DFT results

tetragonal ZrHfSi2O8 in I-4, No. 82 by HSE → calculated energy gap 6.2 eV
Pb2BiTaO6 in P4/mmm by LDA → mean atomic volume 15 Å3/atom
rock salt calcium selenide in Fm-3m, No. 225 by LDA → static k value 12; vs expt.: static permittivity 7.8
Hf3S5Te, two-dimensional structure, +1.5% in-plane biaxial strain by GGA-PBEsol → calculated energy gap 1.1 eV
cubic K2SnCl6 in Fm-3m, +2% uniaxial strain along [111] by PBE0@PBE → calculated energy gap 4.6 eV
tetragonal SiAl7 in P4/mmm, No. 123 by GGA-PBEsol → mean atomic volume 16 Å3/atom
hexagonal GaInCu2O4 in P-6m2, No. 187 by LDA+U → calculated Eg (direct) 1.209 eV
monoclinic PtZrS4 in C2/m, No. 12, -0.8% axial strain in the [001] direction by rVV10 → reciprocal of the direction-averaged inverse hole effective mass 0.899 m₀, ΔE vs. the undeformed cell 0.390 meV per atom, longitudinal stress in uniaxial tension (+) or compression (−) -0.685 GPa
rhombohedral Bi2CuLiS6 in R3, No. 146, +2.4% biaxial strain parallel to (0001) by revPBE → mean density of states in a window of roughly ±0.2 eV centred on EF 0.665 states/eV per atom
NaCl-type cadmium telluride, -0.5% biaxial strain parallel to (001) by SevenNet-l3i5 (machine-learned potential) → ΔE vs. the undeformed cell 0.365 meV per atom, average in-plane normal stress (+ tensile, − compressive) -0.409 GPa
Ti2NbAl5 in Pmm2, -1% biaxial strain in the (100) plane by GGA-PBEsol → mean density of states in a window of roughly ±0.2 eV centred on EF 0.492 states/eV per atom
molybdenum diselenide (MoSe2), two-dimensional structure, -1.2% in-plane uniaxial strain perpendicular to the shortest lattice vector by GGA-PBEsol → average nearest-neighbor distance 2.506 Å, thickness between the outermost atoms 3.340 Å, smallest first-neighbour distance of molybdenum 2.506 Å, longest center-to-vertex distance in the Mo coordination polyhedron 2.515 Å, in-plane transverse strain 0.268 %